Calculated properties

the reaction Ru(CH2CHCH2)2(cod)* → Ru(CH2CHCH2)(CH2CCH2)(cod)* + H* on Ru(0001) precovered with 1.9 CH2CHCH2 per nm² (1.59 nm² cell, cod: 1,5-cyclooctadiene) was studied in r2SCAN+rVV10//rev-vdW-DF2 (remark: the same calculation in rev-vdW-DF2 missed its lab check on clean surfaces' barriers; any barrier to entering the layer is left out), where its transition-state level on the energy profile, with the gas-phase reactant as zero equals -0.88 eV.

Al(Hf)–Si(Hf) in hafnium dioxide (HfO2) (Pca2_1, No. 29) (charge 0, spin 1/2, about C1 symmetry, nucleus: O with 1 Al at 1.95 Å and 2 Hf at 2.25 to 2.41 Å, with the most spin) was studied in DD-PBE0 on HSE06 geometries (remark: a lower, rearranged state exists; the electron may be partly the host's own), where its ¹⁷O isotropic hyperfine coupling constant equals -46.7 MHz, its anisotropic ¹⁷O hyperfine coupling constant b (A∥ = a + 2b) equals -116 MHz, its ¹⁷O quadrupolar coupling constant C_Q equals -11.6 MHz and its local spin population from Voronoi analysis equals 0.745 electrons.

Within HSE06, N(O)–Li(i) in low quartz (silicon dioxide) (charge +1, spin 1/2, about C1 symmetry, nucleus: Si with 3 O at 1.60 to 1.61 Å and 1 N at 1.73 Å, 1.73 Å from the atom with the most spin) (remark: the isotropic part lacks core polarization) is found to have an eigenvalue of A(²⁹Si) closest to zero of 33.4 MHz, a ²⁹Si A-tensor principal component of second-largest magnitude of 34.9 MHz and a silicon-29 hyperfine interaction along the principal axis of strongest coupling of 35.4 MHz.

C_O with an additional H near the a-SiO2/a-InGaZnO4 interface, model 2 (6.6 Å into the a-InGaZnO4 from interface 1) was studied in r2SCAN (remark: one site in one model; not checked against measurements), where its energy required to remove the H atom to a free neutral atom at fixed defect charge -1 equals 3.69 eV.

Within r2SCAN+rVV10, a surface Si atom (bonded to F and 3 Si, and to O of the adsorbate; 1.4 Å below the adsorbate-free surface's top heavy atom) beside intact adsorbed AlMe2(OiPr) on Si(100)-(2×1), with one F on each dimer atom (coverage 0.85 per nm²) (remark: at best metastable, as a reacted form is lower) is found to have a Si–F bond length of 1.68 Å, a shortest Si–Si bond length of 2.36 Å, a Si-Si bond length (max) of 2.61 Å and a d(Si–O_ads) of 1.76 Å.

Within HSE06, O_i point defect near the interface of a-Al2O3 on a-SiO2 (a-SiO2, distance to interface 2 = 0.7 Å, q = +1: bonds to 1 Al + 1 Si, q = -2: bonds to 1 Al + 1 Si) (remark: one site in one model) is found to have a total spin magnetic moment (q = 0) of 0.00 μB, a nearest-neighbor distance of the O atom, to O, charge state 0 of 1.475 Å and a net atomic charge on the O atom from IAO population analysis, charge state 0 of -0.47 e.

Within harmonic transition-state theory on rev-vdW-DF2, CH3C(O)CHC(CH2)O(a) → CH3CCHC(CH2)O(a) + O(a) on the Al-terminated (10-11) face of Ni2Al3 (remark: this method missed its lab check on barriers) is found to have a log10 of the forward rate coefficient in s⁻¹ at 200 °C of 8.4, a log10 of the forward rate coefficient in s⁻¹ at 300 °C of 9.3, a log10 of the forward rate coefficient in s⁻¹ at 400 °C of 10.0 and a log₁₀(k_−1/s⁻¹), reverse step, per site with θ = 1 for each reacting adsorbate, T = 300 °C of 1.5.

Within HSE06-D3(BJ)//r2SCAN+rVV10, the reaction GeCl3* → GeCl2* + Cl* (decomposition of an adsorbed fragment; the group's Cl moves to a surface Ge atom that is two bonds from its site, and its Ge atom bonds to a surface Ge atom that is two bonds from its site) at the two atoms of one dimer (Ge-GeCl3 and Ge-Cl) on Ge(001)-(2×1) with no spectator adsorbates around the reaction site (slab model with a 2.56 nm² lateral cell) (remark: not checked against measurements; a state with two lone dangling bonds may have a lower, spin-polarized form; other bonds change too) is found to have an E_rxn of 0.01 eV.

Within r2SCAN on HSE06 geometries, C(O)–Y(Al) in α-aluminium oxide (charge -1, spin 1/2, about C1 symmetry, nucleus: Al with 5 O at 1.85 to 2.04 Å and 1 C at 1.91 Å, 1.91 Å from the atom with the most spin) is found to have an aluminum-27 nuclear quadrupole coupling eQV_zz/h of -14.3 MHz and a local spin population from Voronoi analysis of 0.008 electrons.

An O atom (neighbours Zn at 1.95 Å (which has 4 O), Zn at 1.95 Å (4 O), Zn at 1.96 Å (4 O), Zn at 2.05 Å (4 O)) in amorphous Ga-Zn mixed oxide with a molar Ga-to-Zn ratio of 1:5 (melt-quench model no. 4, without defects, 1 eV smearing, energy calibration from the experimental ZnO peak position) was studied in r2SCAN with a full core hole (remark: not checked against measurements; a learned potential made the glass), where its maximum cross-section σ_max of the 1st of 2 O K-edge absorption peaks equals 1.16 Mb and its σ_peak (O K-edge, 2nd of 2 peaks) equals 1.09 Mb.

Within r2SCAN, interstitial Be in Nb2N (P-31m) (remark: not checked against measurements) is found to have a heat of solution of Be from bulk beryllium of 1.98 eV.

Pd segregant at the coincidence interface between Mo(110) and β-Si3N4(0001) (one impurity atom per 1.05 nm², near-coincidence match of 15:2 surface cells, in-plane rotation 19.5°, misfit accommodated by straining Si3N4 3.6% and 1.5%) was studied in r2SCAN (remark: not checked against measurements; an idealized interface, with no sites tried inside the Si3N4; the fracture surfaces are metastable), where its free-surface segregation energy of a solute from a substitutional site in bulk Mo to the Mo fracture surface (negative if bound) equals -1.36 eV.

interstitial O in amorphous In-Ga-Zn oxide (In:Ga:Zn = 5:1:3) was studied in r2SCAN (remark: a learned potential made the glass; not checked against measurements; it may sooner change its charge at most sites; a lower hop is often missed), where its standard deviation over sites of the lowest single-hop barrier (charge -2, the spare oxide ion moves on) equals 0.17 eV and its standard deviation over sites of the lowest single-hop barrier (charge 0, the O-O bond passes to another pair of O) equals 0.26 eV.

Within HSE06 ΔSCF, a Si atom (bonded to 4 Si at 2.33 to 2.35 Å; 2.6 Å from the defect's centre; 6.4 Å into the Si from the other interface) at interstitial H (charge -1; 8.9 Å into the Si from the interface) in a stack of SiO2 on (001)-oriented Si (remark: atoms' shifts narrowly missed their lab check; one small model of the interface; the frozen core made Si's shifts 12% too large in test molecules) is found to have a Si 2p CLS vs. the average BE inside defect-free Si of -0.57 eV.

Within a mean-field microkinetic model on optB88-vdW//rev-vdW-DF2 (worse than guessing on published processes), thermal ALD growth of Ti5Si3 on Si,Ti-terminated Ti5Si3 (0001) with Ti(N(CH3)2)4 as the first reactant and SiH3CH3 as the second (doses: 10 Pa for 2 s then 100 Pa for 10 s, with 5 s purges) (remark: this model missed its lab check; the model has no sink for the precursor's carbon, so any that stays limits growth; saturation is unsure, as dense layers rebuild the surface; no growth of Ti5Si3; that may be false, as this functional puts deposition too far uphill) is found to have a net areal density of Si atoms added per cycle at 200 °C of 0.026 atoms/nm² and a net areal density of Ti atoms added per cycle at 200 °C of 0.00 atoms/nm².

An O atom (bonded to 2 In and 1 Ga at 1.83 to 2.15 Å) in amorphous In-Ga mixed oxide with a molar In-to-Ga ratio of 2:1 (undefected host, quenched structure no. 3) was studied in HSE06 on r2SCAN geometries (remark: such values missed their lab check; a learned potential made the glass), where its C_Q (e²qQ/h) of ¹⁷O equals 3.76 MHz.

La diffusion by exchange with a vacancy in Mo3Al (Pm-3n, No. 223) (substitutional on the Mo site, paired with V_Mo) was studied in r2SCAN (remark: not checked against measurements; activation energies built on it missed their lab check), where its migration barrier E_m (∥ [010]) equals 5.34 eV, its upper bound on the migration barrier for three-dimensional diffusion equals 5.64 eV and its energy of the highest solute–vacancy exchange transition state above the lowest-energy solute–vacancy pair equals 5.34 eV.

Within transition-state theory with Eckart tunneling on r2SCAN-D4//ωB97X-D3(BJ), the gas-phase protolysis NbCl5 + HBr → NbBrCl4 + HCl (remark: the same calculation in ωB97M-V missed its lab check on rates) is found to have a base-10 logarithm of the limiting high-pressure rate constant k_∞ in cm³ molecule⁻¹ s⁻¹ at 100 °C of -14.8, a base-10 logarithm of the limiting high-pressure rate constant k_∞ in cm³ molecule⁻¹ s⁻¹ at 200 °C of -14.4, a base-10 logarithm of the limiting high-pressure rate constant k_∞ in cm³ molecule⁻¹ s⁻¹ at 300 °C of -14.1 and a base-10 logarithm of the limiting high-pressure rate constant k_∞ in cm³ molecule⁻¹ s⁻¹ at 400 °C of -13.9.

the cleavage of the Si–O bond by H3PO4 in water for the SiF3-OSi(OH)3 cluster model of SiO2 (2 added explicit waters, c(etchant) = 1 mol/L, associative path instead of the lowest path located) was studied in ωB97M-V/C-PCM//B3LYP-D4 (remark: this method missed its lab check), where its ΔG‡ at 25 °C (maximum rise in G from the reactants or any prior minimum) equals 67.5 kJ/mol.

The point defect Pb(In) in c-indium sesquioxide (In position of site symmetry C2, defect charge +1) was studied in PBEsol, where its d_Pb–O (2 nearest O) equals 2.15 Å, its Pb–O bond-stretching stiffness for each of the 2 O atoms closest to Pb equals 7.5 eV/Å², its distance from Pb to each of its 3rd to 4th closest O neighbors equals 2.21 Å, its radial force constant per pair for the 3rd to 4th shortest Pb–O distances equals 5.1 eV/Å², its Pb–O distance (5th to 6th nearest O atoms) equals 2.23 Å and its Pb–O stretching force constant for the 5th to 6th nearest O atoms equals 4.7 eV/Å².

Within PBE0-D3(BJ)/SMD//B3LYP-D4, the aqueous cleavage of the Si-N bond of Si(NHSiH3)F2-NHSiH3 (a cluster model of silicon nitride) by H3PO4 with H3O⁺ (3 further explicit waters, etchant at 1 mol/L, its parts already together, associative path) (remark: this method missed its lab check; ωB97M-V's Si-N barriers are far below those from measured etch rates) is found to have a ΔG‡ at 25 °C (maximum rise in G from the reactants or any prior minimum) of 50.3 kJ/mol and a log10 of the per-bond transition state theory rate in s⁻¹ at 25 °C with 1 M preformed etchant complex of 4.0.

An O atom (bonded to 2 In and 1 Ga; 2.50 Å from the defect) at an O vacancy with one H 4.1 Å away (charge -1; as H on metal; the missing O was bonded to 3 In and 1 Ga; the metals nearest to the vacant site are In at 1.6 Å, In at 1.7 Å, In at 2.5 Å, In at 3.3 Å and In at 3.4 Å) in amorphous indium gallium zinc oxide with an atomic ratio of In:Ga:Zn = 4:1:1 was studied in r2SCAN (remark: not checked against measurements; a learned potential made the glass; it may ionize in a larger cell; metals trap two of the electrons, and in HSE06 such forms are almost never as stable as charge +1; without the cell's charged background, about 0.2 eV higher per unit of positive charge; with the core hole its sign may differ), where its initial-state oxygen 1s core-electron binding energy minus its mean value in the film without defects equals -0.29 eV and its O 1s BE shift (initial state only, same atom, defective minus pristine) equals -0.18 eV.

Va(P)–H(i) in gallium(III) phosphide (GaP) (charge -1, spin 1/2, about Cs symmetry, nucleus: P with 4 Ga at 2.35 to 2.42 Å, 5.78 Å from the atom with the most spin, mean of 2 alike) was studied in r2SCAN on HSE06 geometries (remark: the isotropic part lacks core polarization), where its isotropic ³¹P hyperfine coupling constant equals 82.3 MHz and its ³¹P anisotropic hyperfine coupling constant b (A∥ = a + 2b) equals 9.96 MHz.

PtSSe stacked AbC CaB on a HfS2 layer, its S side down and Se side up (S-Pt-Se) (site letters run upward, cations lowercase and anions uppercase, layers constrained to equal in-plane lattice constants) was studied in HSE06-D3(BJ) on r2SCAN+rVV10 geometries (remark: not checked against measurements), where its electrostatic potential difference (vacuum above minus vacuum below) equals 812.5 mV.